Computed values

| formula | symmetry | case | method | remark | result | experiment |
|---|---|---|---|---|---|---|
| NaAgCrO4 | I-4 | - | PBEsol+DMFT | - | computed energy band gap 1.12 eV | - |
| ZnSiO3 (zinc metasilicate) | R32 | - | rigid-ion Morse (force field) | - | Voigt–Reuss–Hill shear modulus 73.65 GPa; polycrystalline Young's modulus (Hill) 198.7 GPa; elastic stiffness coefficient c11 344.9 GPa; elastic stiffness coefficient c12 187.5 GPa; elastic stiffness coefficient c13 110.4 GPa; elastic stiffness coefficient c33 473.1 GPa | - |
| CoAg3Au2Sn8 | Pm | - | GGA-PBEsol | - | cell volume per atom 22.3 A^3/atom | - |
| C7H7ClN2O | P-1 | - | rVV10 | doubtful | hole eff. mass (directional harmonic avg.) 4.733 m_0 | - |
| AgS2TaO7 | Cmcm | (100) in-plane biaxial strain of +0.8% | HSE06+D3(BJ) | - | computed energy band gap 3.62 eV | - |
| TaRhNi2 | P4/mmm | - | r²SCAN+rVV10 | - | ΔHf -0.45 eV per atom | - |
| Nb3Au | Pm-3n | (111) in-plane biaxial strain of -1.5% | r²SCAN | - | cell length a 5.199 Å; mass per unit volume 11.25 g/cm³; nearest-neighbor distance averaged over all atoms 2.673 Å; min. Nb–1NN distance 2.600 Å; largest Nb–ligand distance in the first coordination shell 3.261 Å; strain perpendicular to the (111) plane 2.071 % | unstrained Nb3Au (A15, Pm-3n): a = 5.21 Å |
| Sc6As4TeS | C2/m | -1% axial strain in the [001] direction | HSE | - | mean density of states in a window of roughly ±0.4 eV centred on EF 0.280 states/eV per atom | - |
| CaZn2O3 | P3m1 | - | GGA-PBEsol | doubtful | static εr 9.8 | - |
| TiV2CrN4 | Cmmm | - | PET-OMat-S (machine-learned potential) | - | bulk modulus 263 GPa | - |
| Ca2NiO3Br | P4/nmm | - | LDA | - | magnetization M 0.13 μ_B/atom | - |
| CsKCu2C4 | P4/mmm | - | SevenNet-0 (machine-learned potential) | - | bulk modulus 28 GPa | - |
| Ca2AgBiTe4 | P2/m | - | SCAN | - | ΔHf -0.86 eV per atom | - |
| YTaO4 (yttrium orthotantalate) | Cmc2_1 | +1.5% axial strain in the [001] direction | r²SCAN | - | computed energy band gap 4.05 eV | unstrained YTaO4 (phase not stated): optical gap 5.0 eV (luminescence excitation spectrum) |
| CaSi4O4 | I4_1/amd | - | HSE | - | computed minimum vertical band gap 1.617 eV | - |
| Zr6CN5 | C2/m | - | LDA | - | mean density of states in a window of roughly ±0.4 eV centred on EF 0.291 states/eV per atom | - |